Compound  Space group  Method  Mass density [g/cm3]  Energy relative to competing phases [meV atom⁻¹]  Cohesive energy Ec [eV atom⁻¹]  DOS(EF) [per eV per atom]
YbAgSi  P-62m  DFT (r2SCAN)  8.65  19  3.67  1.74